Within PBEsol, body-centered tetragonal zinc oxide is found to have a calculated widest band gap in the vicinity of the Fermi level of 0.703 eV and a calculated electronic gap between occupied and empty levels of 0.703 eV. As measured, ZnO (hexagonal) has a band gap of 3.3 eV (298 K, direct, approximate).